DFT results

amorphous InZnO_x (In/Zn = 1/2), O atom (bonded to 2 In and 2 Zn; 2.92 Å from the defect) at interstitial H (charge -1; as H on metal; nearest metals Zn at 1.6 Å, In at 1.9 Å, Zn at 2.7 Å, Zn at 2.8 Å and Zn at 2.8 Å) | HSE06 on r²SCAN geometries (remark: such values missed their lab check; a learned potential made the glass; the structure isn't a minimum in HSE06; usually not the lowest form at this charge) | quadrupole coupling C_Q of ¹⁷O 1.96 MHz
InGaZnO4 in a low-density amorphous state at 5.53 g/cm³, O atom (bonded to 2 In, 1 Ga and 1 Zn; 3.50 Å from the defect) at an O vacancy (charge 0; the missing O was bonded to 2 In and 1 Ga; nearest metals In at 1.5 Å, In at 2.0 Å, Ga at 2.9 Å, Ga at 3.2 Å and In at 3.2 Å) | DFT (r2SCAN) (remark: such values missed their lab check; a learned potential made the glass; the sign means little, as η is near 1) | quadrupole coupling C_Q of ¹⁷O -2.92 MHz | field-gradient asymmetry η 1
amorphous phase of In-Ga-Zn-O with 2:1:1 cation stoichiometry, O atom (bonded to 1 In, 1 Ga and 1 Zn; 2.96 Å from the defect) at an O vacancy holding one H (charge +1; as H on metal; the missing O was bonded to 2 In and 2 Zn; nearest metals Zn at 2.0 Å, In at 2.2 Å, In at 2.2 Å, Zn at 2.5 Å and Zn at 3.5 Å) | HSE06 on r²SCAN geometries (remark: such values missed their lab check; a learned potential made the glass) | quadrupole coupling C_Q of ¹⁷O 3.70 MHz
amorphous GaZnO_x (Ga/Zn = 2/1), O atom (bonded to 2 Ga and 1 Zn at 1.81 to 1.94 Å), defect-free, quenched sample 2 | HSE06 on r²SCAN geometries (remark: such values missed their lab check; a learned potential made the glass) | quadrupole coupling C_Q of ¹⁷O 5.35 MHz
amorphous Ga2O3, O atom (bonded to 3 Ga; 3.35 Å from the defect) at an O vacancy holding one H (charge +1; as H on metal; the missing O was bonded to 3 Ga; nearest metals Ga at 1.7 Å, Ga at 1.8 Å, Ga at 2.4 Å, Ga at 3.0 Å and Ga at 3.1 Å) | DFT (r2SCAN) (remark: such values missed their lab check; a learned potential made the glass; includes a lasting rearrangement of the glass) | quadrupole coupling C_Q of ¹⁷O 4.07 MHz | field-gradient asymmetry η 0.86
amorphous In-Ga-Zn oxide (In:Ga:Zn = 10:1:1), O atom (bonded to 2 In and 1 Ga at 1.87 to 2.21 Å), defect-free, quenched sample 4 | LAK on r²SCAN geometries (remark: such values missed their lab check; a learned potential made the glass) | quadrupole coupling C_Q of ¹⁷O 5.67 MHz
amorphous phase of In-Ga-Zn-O with 2:3:1 cation stoichiometry, O atom (bonded to 1 In and 2 Ga; 3.72 Å from the defect) at an O vacancy holding one H (charge +1; as H on metal; the missing O was bonded to 1 In and 2 Ga; nearest metals Ga at 1.8 Å, In at 2.2 Å, Ga at 2.9 Å, Ga at 3.4 Å and Ga at 3.6 Å) | LAK on r²SCAN geometries (remark: such values missed their lab check; a learned potential made the glass; includes a lasting rearrangement of the glass) | quadrupole coupling C_Q of ¹⁷O 4.51 MHz
amorphous Ga-Zn oxide (Ga:Zn = 1:5), O atom (bonded to 4 Zn; 2.94 Å from the defect) at an O vacancy holding one H (charge +1; as H on metal; the missing O was bonded to 4 Zn; nearest metals Zn at 1.7 Å, Zn at 2.1 Å, Zn at 2.8 Å, Zn at 3.2 Å and Zn at 3.6 Å) | DFT (r2SCAN) (remark: such values missed their lab check; a learned potential made the glass; includes a lasting rearrangement of the glass) | quadrupole coupling C_Q of ¹⁷O -2.04 MHz | field-gradient asymmetry η 0.83
amorphous In2O3, O atom (bonded to 3 In; 3.96 Å from the defect) at interstitial H (charge -1; as a hydroxyl; nearest metals In at 2.6 Å, In at 2.7 Å, In at 3.0 Å, In at 3.1 Å and In at 3.2 Å) | HSE06 on r²SCAN geometries (remark: such values missed their lab check; a learned potential made the glass; it may ionize in a larger cell; metals trap two of the electrons, and in HSE06 such forms are almost never as stable as charge +1; includes a lasting rearrangement of the glass) | quadrupole coupling C_Q of ¹⁷O 5.79 MHz
amorphous phase of In-Ga-Zn-O with 4:1:1 cation stoichiometry, O atom (bonded to 2 In, 1 Ga and 1 Zn at 2.00 to 2.28 Å), defect-free, quenched sample 4 | HSE06 on r²SCAN geometries (remark: such values missed their lab check; a learned potential made the glass; the sign means little, as η is near 1) | quadrupole coupling C_Q of ¹⁷O -4.43 MHz
amorphous phase of In-Ga-Zn-O with 2:2:1 cation stoichiometry, O atom (bonded to 1 In, 1 Ga and 1 Zn at 1.83 to 2.10 Å), defect-free, quenched sample 8 | r²SCAN with semicore states (remark: such values missed their lab check; a learned potential made the glass) | quadrupole coupling C_Q of ¹⁷O 4.15 MHz
amorphous phase of In-Ga-Zn-O with 1:3:2 cation stoichiometry, O atom (bonded to 3 Ga; 2.68 Å from the defect) at an O vacancy holding two H (charge 0; as two H on metals; the missing O was bonded to 1 In, 1 Ga and 2 Zn; nearest metals Zn at 1.7 Å, Ga at 1.9 Å, Zn at 2.3 Å, In at 2.4 Å and Zn at 3.5 Å) | HSE06 on r²SCAN geometries (remark: such values missed their lab check; a learned potential made the glass) | quadrupole coupling C_Q of ¹⁷O 6.08 MHz
amorphous In-Ga-Zn oxide (In:Ga:Zn = 2:1:2), O atom (bonded to 1 In, 1 Ga and 1 Zn; 3.72 Å from the defect) at interstitial H (charge +1; as a hydroxyl; nearest metals In at 2.5 Å, Zn at 2.7 Å, In at 2.8 Å, Ga at 2.9 Å and In at 3.1 Å) | LAK on r²SCAN geometries (remark: such values missed their lab check; a learned potential made the glass) | quadrupole coupling C_Q of ¹⁷O 4.06 MHz
amorphous InZnO_x (In/Zn = 1/3), O atom (bonded to 1 In and 4 Zn; 3.90 Å from the defect) at interstitial H (charge +1; as a hydroxyl; nearest metals Zn at 2.3 Å, Zn at 2.4 Å, Zn at 2.4 Å, Zn at 2.6 Å and Zn at 2.6 Å) | HSE06 on r²SCAN geometries (remark: such values missed their lab check; a learned potential made the glass) | quadrupole coupling C_Q of ¹⁷O -2.18 MHz
amorphous In-Ga-Zn oxide (In:Ga:Zn = 3:1:2), O atom (bonded to 3 In and 1 Zn at 1.99 to 2.24 Å), defect-free, quenched sample 3 | HSE06 on r²SCAN geometries (remark: such values missed their lab check; a learned potential made the glass) | quadrupole coupling C_Q of ¹⁷O 2.68 MHz
amorphous phase of In-Ga-Zn-O with 1:1:2 cation stoichiometry, O atom (bonded to 2 In, 1 Ga and 1 Zn; 2.81 Å from the defect) at interstitial H (charge -1; as H on metal; nearest metals Ga at 1.6 Å, Zn at 1.9 Å, Zn at 2.3 Å, In at 3.0 Å and Zn at 3.2 Å) | LAK on r²SCAN geometries (remark: such values missed their lab check; a learned potential made the glass; usually not the lowest form at this charge; includes a lasting rearrangement of the glass) | quadrupole coupling C_Q of ¹⁷O -2.05 MHz
amorphous phase of In-Ga-Zn-O with 5:1:3 cation stoichiometry, O atom (bonded to 2 In, 1 Ga and 1 Zn at 1.92 to 2.21 Å), defect-free, quenched sample 4 | DFT (r2SCAN) (remark: such values missed their lab check; a learned potential made the glass) | quadrupole coupling C_Q of ¹⁷O 1.55 MHz | field-gradient asymmetry η 0.49
amorphous Ga-Zn oxide (Ga:Zn = 5:1), O atom (bonded to 3 Ga at 1.84 to 1.89 Å), defect-free, quenched sample 2 | r²SCAN with semicore states (remark: such values missed their lab check; a learned potential made the glass) | quadrupole coupling C_Q of ¹⁷O 6.44 MHz
amorphous phase of In-Ga-Zn-O with 3:1:1 cation stoichiometry, O atom (bonded to 2 In and 2 Ga; 3.49 Å from the defect) at an O vacancy (charge 0; the missing O was bonded to 3 In; nearest metals In at 1.9 Å, In at 1.9 Å, In at 2.0 Å, Ga at 3.5 Å and In at 3.8 Å) | DFT (r2SCAN) (remark: such values missed their lab check; a learned potential made the glass) | quadrupole coupling C_Q of ¹⁷O 4.21 MHz | field-gradient asymmetry η 0.58
amorphous phase of In-Ga-Zn-O with 1:2:1 cation stoichiometry, O atom (bonded to 1 In, 2 Ga and 1 Zn; 3.89 Å from the defect) at interstitial H (charge -1; as a hydroxyl; nearest metals Ga at 2.3 Å, In at 2.4 Å, Ga at 2.6 Å, Zn at 2.6 Å and In at 2.6 Å) | DFT (r2SCAN) (remark: such values missed their lab check; a learned potential made the glass; metals trap two of the electrons, and in HSE06 such forms are almost never as stable as charge +1; includes a lasting rearrangement of the glass) | quadrupole coupling C_Q of ¹⁷O -1.74 MHz | field-gradient asymmetry η 0.60